| formula | space group | case | method | computed energy gap [eV] |
|---|---|---|---|---|
| platinum tin selenide PtSnSe₃ | C2/m, No. 12 | sheared by +5.4% between the [100] and [010] axes | vdW-DF-C09 | 0.7 |